First-principles data

According to r2SCAN on r2SCAN+rVV10 geometries, the adsorbed product of the step O-H* + SiMe2(NMe2)2 → O-SiMe(NMe2)2* + CH4 on α-cristobalite SiO2 (101) with silanol number αOH = 4.9 nm⁻² (single silanols) (coverage 0.61 × 10¹⁴ cm⁻²) (remark: the product may have lower forms) has a shift of the vacuum level by the adsorbate (relative to the adsorbate-free surface) of -0.61 eV. According to r2SCAN on r2SCAN+rVV10 geometries, intact adsorbed acetic acid on amorphous Al2O3 bearing 7.2 fluorine atoms per square nanometer (coverage 0.90 × 10¹⁴ cm⁻²) (remark: one small patch, and a learned potential made the glass; the surface is metastable, as it has a lower form) has a shift of the vacuum level by the adsorbate (relative to the adsorbate-free surface) of -1.33 eV. At the r2SCAN on r2SCAN+rVV10 geometries level, reacted HF (split into F (on Hf) and H (on O)) on bare monoclinic HfO2(-111) (coverage 0.76 per nm²) (remark: other products may be lower) shows a shift of the vacuum level by the adsorbate (relative to the adsorbate-free surface) of 0.13 eV. According to r2SCAN on r2SCAN+rVV10 geometries, intact adsorbed acetone on bare Si(100) slab with p(2×2) dimer buckling (coverage 0.85 × 10¹⁴ cm⁻²) has a shift of the vacuum level by the adsorbate (relative to the adsorbate-free surface) of -0.29 eV.